## a single Al adatom at a B step (with a triangular microfacet) of Mg(0001)
transition-state theory on PBEsol with r2SCAN+rVV10's prefactor results
remark: the same calculation in r2SCAN+rVV10 missed its lab check on barriers; the adatom is metastable, as it's lower once it enters or rearranges the surface
step-down hop rate per path at 25 °C: 280000 s⁻¹
step-down hop rate per path at 100 °C: 6.5e+06 s⁻¹
step-down hop rate per path at 250 °C: 2.3e+08 s⁻¹
step-down hop rate per path at 400 °C: 1.7e+09 s⁻¹

## a single Bi adatom at a B step (with a triangular microfacet) of Cu(111)
transition-state theory on RPBE with r2SCAN+rVV10's prefactor results
remark: the same calculation in r2SCAN+rVV10 missed its lab check on barriers
step-down hop rate per path at 25 °C: 210 s⁻¹
step-down hop rate per path at 100 °C: 17000 s⁻¹
step-down hop rate per path at 250 °C: 2.5e+06 s⁻¹
step-down hop rate per path at 400 °C: 4e+07 s⁻¹

## Co monomer at a close-packed step on Nb(110)
transition-state theory on r2SCAN+rVV10 with PBEsol's prefactor results
remark: this method missed its lab check on barriers; functionals disagree on its spin; the slab's magnetism may be an artefact
step-down hop rate per path at 25 °C: 1.1e-05 s⁻¹
step-down hop rate per path at 100 °C: 0.033 s⁻¹
step-down hop rate per path at 250 °C: 300 s⁻¹
step-down hop rate per path at 400 °C: 48000 s⁻¹

## lone aluminum adatom at a B step on Al(111) whose edge has titanium in every second site
transition-state theory on PBEsol results
remark: the same calculation in r2SCAN+rVV10 missed its lab check on barriers; the added element's arrangement is assumed
step-down hop rate per path at 25 °C: 840000 s⁻¹
step-down hop rate per path at 100 °C: 1.7e+07 s⁻¹
step-down hop rate per path at 250 °C: 5.4e+08 s⁻¹
step-down hop rate per path at 400 °C: 3.7e+09 s⁻¹